Calculations on MnTiO3 (space group R3c) with r2SCAN+U yield an E<sub>f</sub>(V_O) at the surface of 4.66 eV.